Calculated properties

HSE06 predicts that wurtzite Al0.67Sc0.33N with 8.33% of the anions replaced by P (no applied stress, one SQS realization with cell contents Al32Sc16P4N44) has a longitudinal sound speed along c at open circuit of 9.00 km/s. PBEsol predicts that w-GaN:La with La at 33.3% of cation sites ((0001) thin film under -1% biaxial strain, one quasirandom Ga32La16N48 supercell) (remark: not checked against measurements) has a longitudinal sound speed along c at open circuit of 5.80 km/s. r2SCAN predicts that C/O co-substituted wurtzite-type Al0.75Sc0.25N with anion fractions x_C = 4.17% and x_O = 4.17% (no applied stress, one SQS realization with cell contents Al36Sc12C2N44O2) has a longitudinal sound speed along c at open circuit of 9.23 km/s. r2SCAN gives wurtzite GaN co-doped with Zn (8.33% of cation sites) and Si (8.33% of cation sites) (no applied stress, one SQS realization with cell contents Ga40Zn4Si4N48) (remark: not checked against measurements) a longitudinal sound speed along c at open circuit of 8.17 km/s. LDA predicts that wurtzite AlN with La on 8.33% of the cation sites ((0001) film at +2% biaxial strain, one quasi-random Al44La4N48 cell) (remark: not checked against measurements) has a longitudinal sound speed along c at open circuit of 9.24 km/s. HSE06 gives wurtzite GaN with 2.08% of the anions replaced by As (fully relaxed Ga48N47As supercell) (remark: not checked against measurements) a longitudinal sound speed along c at open circuit of 8.06 km/s. PBEsol gives wurtzite GaN co-doped with Li (8.33% of cation sites) and P (8.33% of cation sites) (no applied stress, one SQS realization with cell contents Ga40Li4P4N48) (remark: not checked against measurements) a longitudinal sound speed along c at open circuit of 7.37 km/s. r2SCAN+rVV10 predicts that w-AlN:Y with Y at 33.3% of cation sites ((0001) thin film under +3% biaxial strain, one quasirandom Al32Y16N48 supercell) (remark: not checked against measurements) has a longitudinal sound speed along c at open circuit of 7.87 km/s. HSE06 gives w-Al0.67Sc0.33N:Gd with Gd at 16.7% of cation sites (no applied stress, one SQS realization with cell contents Al24Sc16Gd8N48) a longitudinal sound speed along c at open circuit of 7.17 km/s. LDA gives w-GaN:Sb with Sb at 4.17% of cation sites (no applied stress, one SQS realization with cell contents Ga46Sb2N48) (remark: not checked against measurements) a longitudinal sound speed along c at open circuit of 7.67 km/s. LDA gives w-AlN:Lu with Lu at 16.7% of cation sites ((0001) thin film under +2% biaxial strain, one quasirandom Al40Lu8N48 supercell) (remark: not checked against measurements) a longitudinal sound speed along c at open circuit of 7.78 km/s. LDA gives wurtzite Al0.83Sc0.17N with In on 2.08% of the cation sites (stress-free, one quasi-random Al39Sc8InN48 cell) a longitudinal sound speed along c at open circuit of 9.49 km/s. LDA gives wz-ZnO with Hf and compensating vacancies on 2.08% and 2.08% of the cation lattice sites, respectively (no applied stress, one SQS realization with cell contents Zn46HfO48) (remark: not checked against measurements) a longitudinal sound speed along c at open circuit of 6.15 km/s. PBEsol gives w-AlN:Lu with Lu at 25% of cation sites (no applied stress, one SQS realization with cell contents Al36Lu12N48) a longitudinal sound speed along c at open circuit of 7.11 km/s. PBEsol gives wurtzite AlN co-doped with Zn (16.7% of cation sites) and Si (16.7% of cation sites) ((0001) thin film under +2% biaxial strain, one quasirandom Al32Zn8Si8N48 supercell) (remark: not checked against measurements) a longitudinal sound speed along c at open circuit of 9.61 km/s. HSE06 predicts that wz-Zn0.67Mg0.33O with Y and compensating vacancies on 12.5% and 6.25% of the cation lattice sites, respectively (no applied stress, one SQS realization with cell contents Zn23Mg16Y6O48) (remark: not checked against measurements) has a longitudinal sound speed along c at open circuit of 6.04 km/s. LDA predicts that w-AlN:Gd with Gd at 8.33% of cation sites ((0001) thin film under -2% biaxial strain, one quasirandom Al44Gd4N48 supercell) (remark: not checked against measurements) has a longitudinal sound speed along c at open circuit of 9.73 km/s. PBEsol predicts that w-ZnO ((0001) thin film under +3% biaxial strain) (remark: not checked against measurements) has a longitudinal sound speed along c at open circuit of 5.80 km/s. r2SCAN+rVV10 predicts that w-GaN:Lu with Lu at 41.7% of cation sites (no applied stress, one SQS realization with cell contents Ga28Lu20N48) (remark: not checked against measurements) has a longitudinal sound speed along c at open circuit of 5.34 km/s. r2SCAN+rVV10 predicts that wurtzite AlN co-doped with Mg (4.17% of cation sites) and Ta (2.08% of cation sites) (no applied stress, one SQS realization with cell contents Al45Mg2TaN48) has a longitudinal sound speed along c at open circuit of 10.52 km/s. r2SCAN+rVV10 predicts that w-GaN:Lu with Lu at 33.3% of cation sites ((0001) thin film under +1% biaxial strain, one quasirandom Ga32Lu16N48 supercell) (remark: not checked against measurements) has a longitudinal sound speed along c at open circuit of 5.67 km/s. PBEsol predicts that wurtzite AlN with Hf on 6.25% of the cation sites and compensating vacancies on 2.08% of the cation sites ((0001) film at -2% biaxial strain, one quasi-random Al44Hf3N48 cell) (remark: not checked against measurements) has a longitudinal sound speed along c at open circuit of 9.72 km/s. PBEsol gives wurtzite Al0.67Sc0.33N with Y on 4.17% of the cation sites (stress-free, one quasi-random Al30Sc16Y2N48 cell) a longitudinal sound speed along c at open circuit of 8.16 km/s. PBEsol gives wurtzite GaN co-doped with Mg (4.17% of cation sites) and Si (4.17% of cation sites) (no applied stress, one SQS realization with cell contents Ga44Mg2Si2N48) (remark: not checked against measurements) a longitudinal sound speed along c at open circuit of 8.05 km/s. r2SCAN+rVV10 gives wurtzite GaN with Ca on 4.17% of the cation sites and Hf on 4.17% of the cation sites (stress-free, one quasi-random Ga44Ca2Hf2N48 cell) (remark: not checked against measurements) a longitudinal sound speed along c at open circuit of 7.55 km/s. r2SCAN predicts that w-AlN:Sc with Sc at 50% of cation sites (no applied stress, one SQS realization with cell contents Al24Sc24N48) has a longitudinal sound speed along c at open circuit of 7.91 km/s. LDA gives w-GaN:B with B at 16.7% of cation sites ((0001) thin film under -1% biaxial strain, one quasirandom Ga40B8N48 supercell) (remark: not checked against measurements) a longitudinal sound speed along c at open circuit of 8.04 km/s. HSE06 predicts that wurtzite GaN co-doped with Mg (16.7% of cation sites) and Zr (16.7% of cation sites) (no applied stress, one SQS realization with cell contents Ga32Mg8Zr8N48) (remark: not checked against measurements) has a longitudinal sound speed along c at open circuit of 7.08 km/s. LDA gives wurtzite GaN co-doped with Sr (12.5% of cation sites) and Sn (12.5% of cation sites) (no applied stress, one SQS realization with cell contents Ga36Sr6Sn6N48) (remark: not checked against measurements; the gap is narrow, which makes responses unsure) a longitudinal sound speed along c at open circuit of 6.84 km/s. HSE06 gives wurtzite Al0.75Sc0.25N with O on 12.5% of the anion sites and compensating vacancies on 4.17% of the cation sites (stress-free, one quasi-random Al34Sc12N42O6 cell) a longitudinal sound speed along c at open circuit of 9.14 km/s. LDA gives wurtzite GaN co-doped with Zn (8.33% of cation sites) and Si (8.33% of cation sites) ((0001) thin film under -2% biaxial strain, one quasirandom Ga40Zn4Si4N48 supercell) (remark: not checked against measurements) a longitudinal sound speed along c at open circuit of 8.47 km/s. r2SCAN+rVV10 predicts that wurtzite GaN with O on 6.25% of the anion sites and compensating vacancies on 2.08% of the cation sites (stress-free, Ga47N45O3 cell) (remark: not checked against measurements) has a longitudinal sound speed along c at open circuit of 7.99 km/s.